compound	symmetry	system	functional	remark	CQ(¹¹⁵In) [MHz]	net unpaired spin inside the atomic Voronoi polyhedron [electrons]
bixbyite indium sesquioxide	-	Zn_In–Hf_In center, charge +1, spin 1/2, on the In site with 6 O at a mean 2.19 Å and the In site with 6 O at a mean 2.19 Å, about C1 symmetry, nucleus: In with 6 O at 2.12 to 2.43 Å, 2.43 Å from the atom with the most spin	DD-PBE0 on HSE06 geometries	a lower, rearranged state exists	-110	-0.004
monoclinic IGZO (InGaZnO4)	P2/m	W_In, Ga and Zn ordered in rows, charge +2, spin 1/2, on the In site with 6 O at a mean 2.19 Å, about Ci symmetry, nucleus: In with 6 O at 2.13 to 2.30 Å, 3.34 Å from the atom with the most spin, mean of 2 alike	PBEsol on HSE06 geometries	sensitive to the k-mesh	148	0.005